Computed values

When titanium trisulfide [P2₁/m, No. 11] (+3% shear strain between [010] and [001]) is calculated with HSE06+D3, the electron effective mass is 0.73 m_0.
We ran HSE06+D3(BJ) on C₉H₅N [P1̄, No. 2] (at 2 GPa) (remark: doubtful) and found that its electron effective mass is 2.25 m_0.
We ran LDA on RbCdCl₂Br [P4/mmm, No. 123] and found that its electron effective mass is 0.19 m_0.
When CTe2 [Pbcn] is calculated with HSE06+D3 (remark: doubtful), the electron effective mass is 0.74 m_0.